Computed values

ferroelectric orthorhombic HfO2, tungsten interstitial by DD-RSH-CAM (remark: a lower state may be missing; spin-orbit coupling matters here, and is left out; less sure for a partly filled d or f shell; this method missed its lab check) => transition level above valence band (+2/+1) 4.49 eV, transition level below conduction band (+2/+1) 2.62 eV, transition level above valence band (+1/0) 5.15 eV, transition level below conduction band (+1/0) 1.95 eV
m-ZrO2 (001) slab in vacuum (P21/c, 6 cation layers), each face with 1 O exchanged for NH per 27 Å² by PBEsol on r²SCAN+rVV10 geometries (remark: not checked against measurements) => surface energy (mean of both faces, relative to the crystal and free NH3 and H2O at 0 K) 2.20 J/m², energy relative to the bulk monoclinic (P21/c) phase and free NH3 and H2O at 0 K 613.2 meV per cation, energy change from the bare film (per O replaced by NH, taking up NH3 and giving off H2O, negative if favorable) 1.087 eV
Ni at the Σ11 (113)[1-10] symmetric tilt grain boundary in fcc Rh, one solute atom per 0.84 nm² by RPBE (remark: the same calculation in r2SCAN missed its lab check) => segregation energy from a substitutional site in bulk Rh (negative if bound) (most stable site) -0.08 eV
bare Ru(0001), C atom (bonded to 2 H and 2 C) of intact adsorbed EtCOOH, coverage 0.99 per nm² by RPBE ΔSCF on r²SCAN+rVV10 geometries (remark: its lab check passed, but had no case like this; the hole is probably overscreened in this small cell; a charge-transfer final state, so the main line may lie higher) => core-level C 1s binding energy (from the Fermi level, calibrated to one measured line) 285.88 eV
low-density a-InGaZnO4 (ρ = 4.75 g/cm³), O atom (bonded to 2 In, 1 Ga and 1 Zn at 1.85 to 2.47 Å), sample 1, generated by quenching, no defect introduced by r2SCAN meta-GGA (remark: such values missed their lab check; a learned potential made the glass) => quadrupole coupling C_Q of ¹⁷O -3.19 MHz, field-gradient asymmetry η 0.62
GaEt3 adsorbed on amorphous SiO2 with 4.1 Si-CH3 per nm², not dissociated, surface concentration 0.69E14 cm-2 by rev-vdW-DF2//r²SCAN+rVV10 (remark: not checked against measurements; one small patch, and a learned potential made the glass) => adsorption energy (negative if bound) -0.64 eV
monolayer H-MoTe2 on a polar monolayer of α-In2Se3-type Ga2S3, 1×1 on 1×1 cells, the polar layer strained to fit, the polar layer's dipole away from H-MoTe2, which lies on its sixfold side by optB86b-vdW (remark: not checked against measurements) => valence band maximum relative to the vacuum above -5.057 eV, conduction band minimum relative to the vacuum above -4.790 eV
a-Al2O3 with an OH site density of 7.2 sites/nm², reaction O-H* + Mo(NtBu)2(NMe2)2 → O-Mo(NtBu)2(NMe2)* + HNMe2 (Mo(NtBu)2(NMe2)2 = bis(tert-butylimido)bis(dimethylamido)molybdenum) at a full inhibitor layer of ethanol (bound by EtOH + OH* → C2H5O* + H2O; 5.4 per nm²), 1.11 nm² of surface per supercell by r²SCAN+rVV10 (remark: a surface atom is drawn up, over an unknown barrier; an unconfirmed saddle; one patch of a glass that a learned potential made; the slab has a lower form) => Bader charge of the reacting O atom at the transition state -1.50 e, Bader charge of the reacting H atom at the transition state 0.58 e, Bader charge of the reacting Mo atom at the transition state 2.29 e, Bader charge of the reacting N atom at the transition state -1.20 e
clean Mo(110), surface Mo atom (bonded to 10 Mo, and to Cl of the adsorbate; level with the adsorbate-free surface's top heavy atom; one of 8 alike) beside the adsorbed product of the step MoCl3* → MoCl2* + Cl* (earlier: MoCl5 dissociates at its bond to Cl, then the fragment gives Cl to the face), at a coverage of 0.89/nm² by PBEsol ΔSCF on r²SCAN+rVV10 geometries (remark: its lab check passed, but had no case like this; the product may have lower forms) => core-level Mo 3d5/2 binding energy (from the Fermi level, calibrated to one measured line) 227.74 eV, core-level Mo 3d5/2 binding-energy shift (relative to the substrate's own line) -0.16 eV
otherwise H-covered Si(110), band of the Si-H stretch of SiH bonded to two Cl and Si (one mode per cell) at the reacting site after the step SiHCl3(g) → SiHCl2* + Cl* (at two bonded surface atoms (bare Si and bare Si)), 1.3 nm² cell by r²SCAN+rVV10 (remark: not checked against measurements; this method's intensities are noisy on Si and Ge, and weak ones by twofold or more; the product may have lower forms) => infrared intensity (per cell, field normal to the surface) 0.1 km/mol
the gas-phase reaction MoOCl4 + cyclo[OSiH2OSiH2OSiH2OSiH2] → MoO(OSiH2OSiH2OSiH2OSiH2Cl)Cl3, second reactant: a molecular model of a siloxane ring of four Si; surface modeled: silica by PW6B95-D3(BJ)//ωB97X-D3(BJ) (remark: not checked against measurements) => activation enthalpy at 298 K (from separated reactants, singlet path) 47.0 kJ/mol
a-C:H (36 at.% H, C96H54), reaction C=C + H2O → C(OH)-CH of one molecule with one C=C bond, at one 1.37 Å bond picked for a low product, with the attacked C bonded to 1 H and 2 C, and the double bond's other C to 3 C at angles of 108° and 127° to the bond, with the molecule beside it, before it reacts by r²SCAN+rVV10 (remark: the glass is a bond-switching model) => Bader charge of the attacked C 0.06 e, Bader charge of the double bond's other C -0.10 e, Bader charge of the molecule's O -1.22 e, Bader charge of the transferred H 0.61 e
diffusion of the Mo self-interstitial along the coincidence interface of tetragonal MoSi2(110) with TiN(001), near-coincidence 6:12 cell, rotated through 1.7°, TiN layer under 2.7% and -3.8% in-plane strain by RPBE (remark: the same calculation in r2SCAN missed its lab check; an idealized interface; the defect's lowest form includes an antisite, and might come apart; a path might leave an antisite behind) => migration barrier (along [-111]) 2.45 eV, migration barrier (in the plane, perpendicular to [-111]) 2.45 eV, migration barrier in the easiest direction minus the bulk's 1.19 eV, migration barrier in the easiest direction minus the bulk's, plus the segregation energy -5.16 eV
capture of a free electron by vapor-phase GeH(NH2)2 with dissociation to GeH(NH2)⁻ + NH2 by CCSD(T)//ωB97X-D3(BJ) (remark: not checked against measurements) => thermochemical threshold energy at 0 K 1.68 eV
hcp Sr [P63/mmc] by RPBE => lattice constant a 4.353 Å, lattice constant c 7.157 Å [experiment: a = 4.32, c = 7.06 Å (β (hcp), high-temperature phase)]
a shorted capacitor of tetragonal (P4mm) BaTiO3 (001) between Pt(001) electrodes, 21 cation planes thick, ending in TiO2, fcc Pt strained to fit the film, abrupt single-domain model by r²SCAN+rVV10 (remark: not checked against measurements; carriers spilled into the film in r2SCAN+rVV10, so barriers and fields reflect a pinned band edge, not the interface) => out-of-plane electric field in the film (negative if it opposes the polarization) -1.5 MV/cm
substitutional Ta at the Ir site 2.3 Å below the Al/Ir-terminated IrAl(110) surface by RPBE on rescaled rev-vdW-DF2 geometries (remark: the same calculation in rev-vdW-DF2 missed its lab check on pure metals) => substitution energy (Ta taken from solid Ta, Ir returned to solid Ir) 1.54 eV, segregation energy (from the like site 4.4 Å deep, negative if this site is favored) -1.29 eV
amorphous Si3N4 film surface with NH2 and NH site densities of 4.3 and 4.3 nm⁻², respectively, MoCl5 adsorbed on a full inhibitor layer of CF3C2H4SH (bound by CF3C2H4SH + NH2* → C3H4SF3* + NH3; 3.4 per nm²), 1.16 nm² of surface per supercell by r²SCAN+rVV10 (remark: not checked against measurements; one patch of a glass that a learned potential made; the slab has a lower form) => molecular adsorption energy (negative if bound) -0.67 eV
the aqueous cleavage of the Hf-N bond of Hf(OH)3-NHHf(OH)3 (a cluster model of the oxidised surface of a nitride of Hf) by H2O2 (keeping its O-O bond), 3 further explicit waters, etchant at 1 mol/L, a path on which the metal first binds the new group by PBE0-D3(BJ)/SMD//B3LYP-D4 (remark: this method missed its lab check; no saddle was found, so a constrained structure stands in for it; includes the metal's uptake of water; the metal may hold too few waters; forms with a further bridge, which can be much lower, were left out) => Gibbs energy of the third transition state relative to the separated reactants (Hf-N breaks, 25 °C) -94.6 kJ/mol
bare RuAl(110) surface, surface Ru atom (bonded to 6 Al and 4 Ru, and to Al of the adsorbate; level with the adsorbate-free surface's top heavy atom) beside intact adsorbed AlMe2(OiPr), at a coverage of 1.00/nm² by r²SCAN on r²SCAN+rVV10 geometries (remark: at best metastable, as a reacted form is lower) => Bader charge of Ru (ground state) -2.04 e, Bader charge of Ru (with the core hole, counting its charge) -1.83 e
a-In–Ga–Zn–O with cation ratio In:Ga:Zn = 1:3:6, H atom (of a hydroxyl; nearest O at 0.990 and 1.81 Å; its O has Zn at 1.92 Å (which has 3 O), Zn at 2.04 Å (5 O)) at an O vacancy holding two H (charge +2; as one H on metal and a hydroxyl; the missing O was bonded to 1 In, 1 Ga and 2 Zn; nearest metals Ga at 1.9 Å, Zn at 2.0 Å, Zn at 2.2 Å, In at 3.1 Å and Ga at 3.5 Å) by LAK on r²SCAN geometries (remark: such values missed their lab check, which had only other elements; a learned potential made the glass) => quadrupole coupling C_Q of ²H 0.222 MHz, field-gradient asymmetry η 0.09